First-principles data

B1WC gives LiHfPtTl (space group F-43m) a computed smallest direct gap of 2.520 eV.
PET-OMat-S (machine-learned potential) predicts that Zr3MoAu2 (space group P4/mmm) has a lowest optical phonon at the zone centre (negative if imaginary) of 44.31 cm⁻¹.
PET-MAD-S 1.6 (machine-learned potential) gives ZrSi₂C₃ (space group No. 44) (remark: without LO-TO splitting) a highest zone-center phonon frequency of 819 cm-1.
PET-OMAD-S (machine-learned potential) gives ScAlO₃ (scandium aluminate) (space group No. 155) a shear modulus (Hill average) of 104.1 GPa, a Young's modulus (Hill average) of 267.3 GPa, an elastic constant C11 of 369.1 GPa, an elastic constant C12 of 157.1 GPa, an elastic constant C13 of 128.0 GPa and an elastic constant C33 of 304.2 GPa. Experiment gives ScAlO3 (perovskite, Pnma) a shear modulus of 140 GPa (isotropic aggregate value).
DFT-PBEsol gives HfMo₂TiN₂ (space group No. 6) (constrained to the HfZr₂TiN₂ lattice) a density of states within about 0.2 eV of the Fermi level of 0.694 states/eV per atom, a Drude plasma energy (mean over directions) of 3.383 eV and a resistivity times mean free path, ρλ (mean over directions) of 14.10 10⁻¹⁶ Ω m².
DFT-r2SCAN predicts that Ti4SeS (space group P-6m2) (on the lattice of Hf4SeS) (remark: doubtful: the average over energy may be far from the value at the Fermi level itself, and can even change the other way) has a density of states within about 0.2 eV of the Fermi level of 0.931 states/eV per atom.
LAK gives CsLiCdTeSe (space group No. 20) (remark: doubtful: the cell isn't fully relaxed) an energy of mixing from CsLiCdTe2 and CsLiCdSe2 in the I-4m2 structure of 9.781 meV/atom.
DFT (LDA) predicts that YNbP₂ (space group No. 166) has a density of states within about 0.2 eV of the Fermi level of 0.365 states/eV per atom and a mean Fermi velocity of 4.543 10⁵ m/s.